{"formula": "Mo(110)/wz-Al0.67Sc0.33N(0001)/Mo(110) heterostructure under short-circuit conditions", "case": "8 cation planes thick, ordered alloy with zigzag chains of the rarer cation, bcc Mo strained to fit the film, abrupt single-domain model, with 1/3 N added for each outermost cation at its top interface, at the top electrode", "xc": "r2SCAN+rVV10", "remark": "this method missed its lab check; an electrode reconstructed; includes any change in the interface's bonding", "Δφ_Bn on switching P from pointing toward the electrode to pointing away from it [eV]": -0.39, "screening length λ_eff [Å]": -0.016}
{"formula": "shorted metal-ferroelectric-metal structure of Pca2_1 Hf0.5Zr0.5O2(001) with Mo(110) as top and bottom electrodes", "case": "8 cation planes thick, ordered alloy, bcc Mo strained to fit the film, abrupt single-domain model, polarization counted from cubic fluorite, with Sc in place of all the outermost cations and 1/2 O removed for each outermost cation at its top interface, at the top electrode", "xc": "TASK on r2SCAN+rVV10 geometries", "remark": "the same calculation in r2SCAN+rVV10 missed its lab check; includes any change in the interface's bonding", "Δφ_Bn on switching P from pointing toward the electrode to pointing away from it [eV]": 1.87}
{"formula": "shorted metal-ferroelectric-metal structure of Pca2_1 Hf0.5Zr0.5O2(111) with Ru(0001) as top and bottom electrodes", "case": "6 cation planes thick, ordered alloy, hcp Ru strained to fit the film, abrupt single-domain model, polarization counted from cubic fluorite, with Sc in place of all the outermost cations and 1/2 O removed for each outermost cation at its top interface, at the bottom electrode", "xc": "PBEsol with a finer k-mesh on r2SCAN+rVV10 geometries", "remark": "the same calculation in r2SCAN+rVV10 missed its lab check; includes any change in the interface's bonding", "Δφ_Bn on switching P from pointing toward the electrode to pointing away from it [eV]": -0.16}